Crystal & Symmetry & Method & Result \\
\hline
trigonal NiGeSbO6 & P-31c & r²SCAN+U & mean onsite force constant of the nickel atoms 158 N/m; mean onsite force constant of the germanium atoms 352 N/m; mean onsite force constant of the antimony atoms 488 N/m; mean onsite force constant of the oxygen atoms 231 N/m \\
orthorhombic calcium yttrium silver telluride CaYAgTe3 & Pnma & r²SCAN+rVV10 & mean onsite force constant of the silver atoms 54 N/m; mean onsite force constant of the calcium atoms 47 N/m; mean onsite force constant of the yttrium atoms 102 N/m; mean onsite force constant of the tellurium atoms 85 N/m \\
monoclinic CdCu2GeSe3S & Cm & r2SCAN & mean onsite force constant of the copper atoms 61 N/m; mean onsite force constant of the cadmium atoms 84 N/m; mean onsite force constant of the germanium atoms 195 N/m; mean onsite force constant of the selenium atoms 132 N/m; mean onsite force constant of the sulfur atoms 144 N/m \\
BaSr2CaSb2O & I4mm & r²SCAN+rVV10 & mean onsite force constant of the barium atoms 62 N/m; mean onsite force constant of the strontium atoms 93 N/m; mean onsite force constant of the calcium atoms 53 N/m; mean onsite force constant of the antimony atoms 70 N/m; mean onsite force constant of the oxygen atoms 93 N/m \\
rhombohedral Ni3Li2AsO8 & R-3 & r²SCAN+U & mean onsite force constant of the lithium atoms 72 N/m; mean onsite force constant of the nickel atoms 424 N/m; mean onsite force constant of the arsenic atoms 514 N/m; mean onsite force constant of the oxygen atoms 248 N/m \\
tetragonal gadolinium rhenium oxide Gd2ReO5 & P4/n & r2SCAN & mean onsite force constant of the gadolinium atoms 198 N/m; mean onsite force constant of the rhenium atoms 663 N/m; mean onsite force constant of the oxygen atoms 192 N/m \\
rhombohedral GeAs & R3m & r²SCAN+rVV10 & mean onsite force constant of the germanium atoms 192 N/m; mean onsite force constant of the arsenic atoms 155 N/m \\
rhombohedral ScI3O9 & R-3 & r²SCAN+rVV10 & mean onsite force constant of the scandium atoms 231 N/m; mean onsite force constant of the iodine atoms 600 N/m; mean onsite force constant of the oxygen atoms 224 N/m \\
L12 AlCu3 & - & r2SCAN & mean onsite force constant of the copper atoms 106 N/m; mean onsite force constant of the aluminum atoms 124 N/m \\
orthorhombic CuSrO2 & - & r2SCAN & mean onsite force constant of the strontium atoms 122 N/m; mean onsite force constant of the copper atoms 252 N/m; mean onsite force constant of the oxygen atoms 150 N/m \\
orthorhombic palladium platinum sulfide PdPtS2 & Pmmm & r2SCAN & mean onsite force constant of the palladium atoms 197 N/m; mean onsite force constant of the platinum atoms 244 N/m; mean onsite force constant of the sulfur atoms 238 N/m \\
rhombohedral sodium holmium selenide NaHoSe2 & R-3m & r²SCAN+rVV10 & mean onsite force constant of the sodium atoms 32 N/m; mean onsite force constant of the holmium atoms 127 N/m; mean onsite force constant of the selenium atoms 96 N/m \\
tetragonal ordered Ba0.5Ca0.5Te2 & P4/nbm & r²SCAN+rVV10 & mean onsite force constant of the barium atoms 64 N/m; mean onsite force constant of the calcium atoms 53 N/m; mean onsite force constant of the tellurium atoms 78 N/m \\
monoclinic vanadium oxide VO3 & C2/m & r²SCAN+rVV10 & mean onsite force constant of the vanadium atoms 625 N/m; mean onsite force constant of the oxygen atoms 298 N/m \\
tetragonal Y3Si6N11 & P4bm & r2SCAN & mean onsite force constant of the yttrium atoms 182 N/m; mean onsite force constant of the silicon atoms 596 N/m; mean onsite force constant of the nitrogen atoms 383 N/m \\
orthorhombic Sm2SiO4Te & Pbcm & r2SCAN & mean onsite force constant of the samarium atoms 164 N/m; mean onsite force constant of the silicon atoms 694 N/m; mean onsite force constant of the oxygen atoms 261 N/m; mean onsite force constant of the tellurium atoms 104 N/m \\